Calculated properties

O(2×1)/Mo(110) with threefold-hollow adsorption at θ_O = 0.5, Si atom (in C6H15O3Si; bonded to 3 O, and to O of the surface) of reacted Si(OEt)4 (split into C6H15O3Si (on Mo and O) and C2H5O (on Mo)), θ = 0.89 nm⁻² by PBEsol ΔSCF on r2SCAN+rVV10 geometries (remark: not checked against measurements; other products may be lower) -> core-level Si 2p3/2 binding-energy shift (relative to Si bonded to 4 O in gaseous Si(OEt)4, after adding the adsorbate-free surface's work function) 0.17 eV
a-Al2O3 (7.2 OH/nm²), Si atom (bonded to 3 H and N) of intact adsorbed SiH3(NEt2), θ = 0.90 nm⁻² by r2SCAN ΔSCF on r2SCAN+rVV10 geometries (remark: not checked against measurements; one small patch, and a learned potential made the glass; the surface is metastable, as it has a lower form) -> core-level Si 2p3/2 binding-energy shift (relative to Si bonded to 3 H and N in gaseous SiH3(NEt2)) 0.22 eV, initial-state part of the Si 2p3/2 shift (relative to Si bonded to 3 H and N in gaseous SiH3(NEt2)) 1.22 eV, final-state (screening) part of the Si 2p3/2 shift (relative to Si bonded to 3 H and N in gaseous SiH3(NEt2)) -1.00 eV
α-cristobalite SiO2(101) with 4.9 single silanols per nm², Si atom (in C4H12NO3Si; bonded to N and 2 C, and to O of the surface) of the adsorbed product of the step O-SiMe2(NMe2)* + O3 → O-SiMe2(NMeCH2-OOOH)* (earlier: SiMe2(NMe2)2 binds at O-H and loses NMe2 as HNMe2), coverage 0.61 per nm² by r2SCAN ΔSCF on r2SCAN+rVV10 geometries (remark: not checked against measurements; the product may have lower forms) -> silicon 2p3/2 binding energy minus that of silicon bonded to 2 nitrogen and 2 carbon atoms in gaseous SiMe2(NMe2)2 1.20 eV, initial-state part of the Si 2p3/2 shift (relative to Si bonded to 2 N and 2 C in gaseous SiMe2(NMe2)2) 1.64 eV, final-state (screening) part of the Si 2p3/2 shift (relative to Si bonded to 2 N and 2 C in gaseous SiMe2(NMe2)2) -0.44 eV
clean Rh(111), Si atom (bonded to 2 N and 2 C) of intact adsorbed SiMe2(NMe2)2, θ = 1.01 nm⁻² by RPBE ΔSCF on r2SCAN+rVV10 geometries (remark: not checked against measurements; the hole is probably overscreened in this small cell) -> core-level Si 2p3/2 binding-energy shift (relative to Si bonded to 2 N and 2 C in gaseous SiMe2(NMe2)2, after adding the adsorbate-free surface's work function) 0.91 eV
hydroxylated monoclinic HfO2(-111) surface (2.3 terminal OH/nm², 2.3 bridging OH/nm²), Si atom (bonded to 3 Cl and Si, and to 2 O of the surface) of intact adsorbed Si2Cl6, θ = 0.76 nm⁻² by HSE06 ΔSCF on r2SCAN+rVV10 geometries (remark: not checked against measurements; partly dissociated, with a bond stretched by over 18%; at best metastable, as a reacted form is lower) -> Si 2p3/2 binding energy shift relative to Si bonded to 3 Cl and Si in gas-phase Si2Cl6 -1.86 eV
β-Si3N4(0001) with 6.0 NH2 and 6.0 NH per nm², Si atom (in Cl4H2NSi2; bonded to 3 Cl and Si) of the adsorbed product of the step N-Si(SiCl3)Cl2* + NH3 → N-Si(SiCl3)Cl(NH2)* + HCl (earlier: Si2Cl6 binds at N-H and loses Cl as HCl; SiCl3 = trichlorosilyl), coverage 0.67 per nm² by PBEsol ΔSCF on r2SCAN+rVV10 geometries (remark: not checked against measurements; the product may have lower forms) -> Si 2p3/2 binding energy shift relative to Si bonded to 3 Cl and Si in gas-phase Si2Cl6 -2.25 eV
bare Ru(0001), Si atom (in SiH; bonded to H, and to 3 Ru of the surface) of reacted SiH4 (split into SiH (on Ru) and 3 × H (on Ru)), coverage 0.99 per nm² by PBEsol ΔSCF on r2SCAN+rVV10 geometries (remark: not checked against measurements; other products may be lower) -> silicon 2p3/2 core-electron binding energy shift (ΔCEBE) from Si bonded to 4 H in gaseous SiH4, after addition of the work function of the surface without adsorbate -2.61 eV
clean Ir(111), Si atom (in C2H6NSi; bonded to N, and to 3 Ir of the surface) of reacted SiH3(NMe2) (split into C2H6NSi (on Ir) and 3 × H (on Ir)), θ = 0.98 nm⁻² by RPBE ΔSCF on r2SCAN+rVV10 geometries (remark: not checked against measurements; other products may be lower) -> core-level Si 2p3/2 binding-energy shift (relative to Si bonded to 3 H and N in gaseous SiH3(NMe2), after adding the adsorbate-free surface's work function) -1.26 eV